{"compound": "Fe2Co3Ge", "space_group": "P-3m1, #164", "system": "neutral cobalt-on-iron antisite, simulation box of 36 atoms", "method": "GAM", "net spin moment of the cell [μB]": 62.95, "largest spin moment on one atom [μB]": 3.025}